When the point defect As<sub>Se</sub> (site 4 of 4) in hexagonal AlSe (aluminium monoselenide) (P6<sub>3</sub>mc) (1 in 24) is calculated with rVV10 (remark: doubtful), the net spin moment of the cell is 0.124 μB and the largest spin moment on one atom is 0.024 μB.

We ran LDA on the point defect N<sub>O</sub> (next to 2 Ge and 1 Ti) in orthorhombic TiGeO<sub>4</sub> (Pmc2<sub>1</sub>) (1 in 16) and found that its net spin moment of the cell is 0.999 μB and its largest spin moment on one atom is 0.511 μB.

We ran PBEsol on the point defect Ag<sub>Cd</sub> in Sr2PbO4-type cadmium orthostannate (1 in 8) and found that its net spin moment of the cell is 0.988 μB and its largest spin moment on one atom is 0.377 μB.

When Pb substituting for Na in Na2MgH4Se2O10 (P-1) (1 in 4) is calculated with LDA, the net spin moment of the cell is 1 μB and the largest spin moment on one atom is 0.389 μB.

When the point defect F<sub>O</sub> in cubic Ba<sub>2</sub>ScAsO<sub>6</sub> (Fm-3m) (1 in 24) is calculated with r2SCAN, the net spin moment of the cell is 1 μB and the largest spin moment on one atom is 0.187 μB.

We ran WC on a neutral Bi vacancy (6-fold site) in Ba3Sc2Bi4 (C2/m) (27-atom cell) and found that its net spin moment of the cell is 2.992 μB and its largest spin moment on one atom is 0.651 μB.

We ran r2SCAN+D3(BJ) on Bi substituting for Te (Bi(Te)) in HK2RbTe (P4/mmm, no. 123) (1 out of 8) and found that its net spin moment of the cell is 1 μB and its largest spin moment on one atom is 0.648 μB.

When S substituting for Br (site 3 of 3) in Sc2H2ClBr3 (P3m1) (1 in 12) is calculated with DSH (remark: doubtful), the net spin moment of the cell is 1 μB and the largest spin moment on one atom is 0.400 μB.

We ran HSE06 on the point defect Ge<sub>P</sub> (site 2 of 2) in trigonal Ga<sub>5</sub>AlP<sub>2</sub>As<sub>4</sub> (P3m1) (1 in 8) (remark: doubtful) and found that its net spin moment of the cell is 0.000 μB and its largest spin moment on one atom is 0.000 μB.

When Nb-site vanadium in 1T-niobium(IV) selenide (P-3m1) (1 in 9) is calculated with BEEF-vdW (remark: doubtful), the net spin moment of the cell is 2.354 μB.

When the point defect Re<sub>Nb</sub> in monoclinic gadolinium orthoniobate (1 in 4) is calculated with PBEsol, the net spin moment of the cell is 30 μB and the largest spin moment on one atom is 6.893 μB.

We ran PBEsol+U on the point defect Cd<sub>Sc</sub> (4-fold site) in rhombohedral CaMgSc<sub>4</sub>O<sub>8</sub> (R3m) (1 in 16) and found that its net spin moment of the cell is 0.978 μB and its largest spin moment on one atom is 0.127 μB.